crystal & symmetry & method & bulk modulus [GPa] \\
\hline
In3SbTe2 & P-3m1 & r2SCAN+rVV10 & 53 \\
Ni3Ga2Al & P1 & r2SCAN meta-GGA & 168 \\